Simulation summary

formula  symmetry  theory  result
triclinic (N2H6)(BF4)2  No. 2  r²SCAN+rVV10  electron density of states mass 2.3 m_e; effective density of conduction states at 300 K 8.7e+19 per cm³; distance to the next conduction band 0.82 eV; hole mass 15 m_e; hole density of states mass 20 m_e; effective density of valence states at 300 K 2.2e+21 per cm³
tetragonal NbPS6  No. 142  r²SCAN+rVV10  electron density of states mass 2.6 m_e; effective density of conduction states at 300 K 1e+20 per cm³; distance to the next conduction band 0.00 eV; hole mass 1.3 m_e; hole density of states mass 1.4 m_e; effective density of valence states at 300 K 4e+19 per cm³
monoclinic InCr5S8  No. 12  DFT-r2SCAN  electron density of states mass 3.6 m_e; effective density of conduction states at 300 K 1.7e+20 per cm³; distance to the next conduction band of its spin 0.00 eV; hole mass 2.0 m_e; hole density of states mass 2.7 m_e; effective density of valence states at 300 K 1.1e+20 per cm³
orthorhombic Sc2Se3  No. 71  DFT-r2SCAN  electron density of states mass 0.61 m_e; effective density of conduction states at 300 K 1.2e+19 per cm³; distance to the next conduction band 0.85 eV; hole mass 0.35 m_e; hole density of states mass 0.39 m_e; effective density of valence states at 300 K 6.2e+18 per cm³
β-Mg2P2O7  -  DFT-r2SCAN  electron density of states mass 0.47 m_e; effective density of conduction states at 300 K 8.2e+18 per cm³; distance to the next conduction band 3.29 eV; hole mass 2.6 m_e; hole density of states mass 3.1 m_e; effective density of valence states at 300 K 1.4e+20 per cm³
elpasolite Cs2NaHoCl6  -  r²SCAN+rVV10  electron density of states mass 3.4 m_e; effective density of conduction states at 300 K 1.6e+20 per cm³; distance to the next conduction band 0.00 eV; hole mass 2.4 m_e; hole density of states mass 8.8 m_e; effective density of valence states at 300 K 6.6e+20 per cm³
Na3Ni3AsO8  P-1  r²SCAN+U  electron density of states mass 3.3 m_e; effective density of conduction states at 300 K 1.5e+20 per cm³; distance to the next conduction band of its spin 0.07 eV; distance to the conduction bottom of the other spin 1.71 eV; hole mass 2.2 m_e; hole density of states mass 4.0 m_e
Cs2LiRuCl6  P-3m1  r²SCAN+rVV10  electron density of states mass 11 m_e; effective density of conduction states at 300 K 9.7e+20 per cm³; distance to the next conduction band of its spin 1.20 eV; hole mass 9.6 m_e; hole density of states mass 6.8 m_e; effective density of valence states at 300 K 4.5e+20 per cm³
monoclinic Bi4Ti3O12  No. 9  DFT-r2SCAN  electron density of states mass 1.8 m_e; effective density of conduction states at 300 K 6e+19 per cm³; distance to the next conduction band 0.14 eV; hole mass 4.9 m_e; hole density of states mass 6.1 m_e; effective density of valence states at 300 K 3.8e+20 per cm³
Ba4InNbO8  Cmmm  DFT-r2SCAN  electron density of states mass 1.4 m_e; effective density of conduction states at 300 K 4.2e+19 per cm³; distance to the next conduction band 0.28 eV; hole mass 2.3 m_e; hole density of states mass 2.4 m_e; effective density of valence states at 300 K 9.5e+19 per cm³
tetragonal Cd3BeS4  No. 121  DFT-r2SCAN  electron density of states mass 0.21 m_e; effective density of conduction states at 300 K 2.4e+18 per cm³; distance to the next conduction band 1.57 eV; hole mass 0.87 m_e; hole density of states mass 1.6 m_e; effective density of valence states at 300 K 5.2e+19 per cm³
trigonal NaTlPuF6  No. 163  DFT-r2SCAN  electron density of states mass 21 m_e; effective density of conduction states at 300 K 2.5e+21 per cm³; distance to the next conduction band of its spin 0.00 eV; distance to the conduction bottom of the other spin 0.96 eV; hole density of states mass 18 m_e; effective density of valence states at 300 K 1.9e+21 per cm³
orthorhombic K2AgSrCl5  No. 36  r²SCAN+rVV10  electron density of states mass 0.47 m_e; effective density of conduction states at 300 K 8e+18 per cm³; distance to the next conduction band 0.79 eV; hole mass 2.6 m_e; hole density of states mass 3.6 m_e; effective density of valence states at 300 K 1.7e+20 per cm³
tetragonal Ba3EuBr8  No. 139  r²SCAN+rVV10  electron density of states mass 0.42 m_e; effective density of conduction states at 300 K 6.9e+18 per cm³; distance to the next conduction band of its spin 0.36 eV; distance to the conduction bottom of the other spin 0.12 eV; hole density of states mass 17 m_e; effective density of valence states at 300 K 1.8e+21 per cm³
monoclinic CdGa2SiO6  No. 15  DFT-r2SCAN  electron density of states mass 0.36 m_e; effective density of conduction states at 300 K 5.4e+18 per cm³; distance to the next conduction band 2.65 eV; hole mass 15 m_e; hole density of states mass 18 m_e; effective density of valence states at 300 K 1.9e+21 per cm³
Li2TlInCl6  R-3  r²SCAN+rVV10  electron density of states mass 0.75 m_e; effective density of conduction states at 300 K 1.6e+19 per cm³; distance to the next conduction band 1.83 eV; hole mass 1.8 m_e; hole density of states mass 5.1 m_e; effective density of valence states at 300 K 2.9e+20 per cm³
tetragonal Al2Se5  No. 87  r²SCAN+rVV10  electron density of states mass 2.2 m_e; effective density of conduction states at 300 K 8e+19 per cm³; distance to the next conduction band 0.00 eV; hole mass 1.1 m_e; hole density of states mass 5.2 m_e; effective density of valence states at 300 K 3e+20 per cm³
tetragonal Ba2CaCr2O6  No. 139  r²SCAN+U  electron density of states mass 1.8 m_e; effective density of conduction states at 300 K 6.1e+19 per cm³; distance to the next conduction band of its spin 2.36 eV; hole mass 3.9 m_e; hole density of states mass 5.4 m_e; effective density of valence states at 300 K 3.1e+20 per cm³
tetragonal Rb2KOsO4  No. 139  DFT-r2SCAN  electron density of states mass 8.1 m_e; effective density of conduction states at 300 K 5.8e+20 per cm³; distance to the next conduction band of its spin 0.21 eV; hole mass 27 m_e; hole density of states mass 19 m_e; effective density of valence states at 300 K 2.1e+21 per cm³
tetragonal K2HgSnSe4  No. 121  r²SCAN+rVV10  electron density of states mass 0.84 m_e; effective density of conduction states at 300 K 1.9e+19 per cm³; distance to the next conduction band 1.06 eV; hole mass 1.2 m_e; hole density of states mass 3.1 m_e; effective density of valence states at 300 K 1.4e+20 per cm³
rhombohedral Ca3Rh2(SeO3)6  No. 167  DFT-r2SCAN  electron density of states mass 6.9 m_e; effective density of conduction states at 300 K 4.6e+20 per cm³; distance to the next conduction band 0.00 eV; hole mass 6.2 m_e; hole density of states mass 8.3 m_e; effective density of valence states at 300 K 6e+20 per cm³
tetragonal In2SnSe4  No. 111  r²SCAN+rVV10  electron density of states mass 0.64 m_e; effective density of conduction states at 300 K 1.3e+19 per cm³; distance to the next conduction band 0.00 eV; hole mass 0.72 m_e; hole density of states mass 2.5 m_e; effective density of valence states at 300 K 1e+20 per cm³
tetragonal GaNbO4  No. 109  DFT-r2SCAN  electron density of states mass 1.3 m_e; effective density of conduction states at 300 K 3.9e+19 per cm³; distance to the next conduction band 0.69 eV; hole mass 1.9 m_e; hole density of states mass 1.9 m_e; effective density of valence states at 300 K 6.5e+19 per cm³
monoclinic ZrGe2O6  No. 15  DFT-r2SCAN  electron density of states mass 1.0 m_e; effective density of conduction states at 300 K 2.6e+19 per cm³; distance to the next conduction band 0.91 eV; hole mass 3.8 m_e; hole density of states mass 5.8 m_e; effective density of valence states at 300 K 3.5e+20 per cm³